Within B1WC, Cd2ZnO3 [Cc] is found to have a theoretical lowest direct bandgap of 1.032 eV.
Within LAK, VAu [P4/nmm] is found to have a density of states within about 0.2 eV of the Fermi energy of 0.662 states/eV per atom, a spin polarisation of the electronic states near the Fermi level of 22.53 % and a largest atomic spin magnetic moment of 0.924 μB.
Ba4Pd3PtTe4 [C2] was studied in SevenNet-l3i5 (machine-learned potential), where its isotropic shear modulus μ (Hill approximation) equals 19.97 GPa, its Hill-averaged Young's modulus equals 53.77 GPa, its highest Γ-point phonon frequency of the simulation cell equals 131.9 1/cm, its ΔE_mix vs. I41md BaPdTe and I41md BaPtTe equals 5.606 meV per atom, its Poisson's ratio νH in the Hill approximation equals 0.347 and its vL (polycrystal) equals 3.440 km/s.
Mg2CdSe2Te [Cmc2_1] (under uniaxial strain of -2% in the [100] direction) was studied in HSE06, where its theoretical band gap equals 2.7 eV.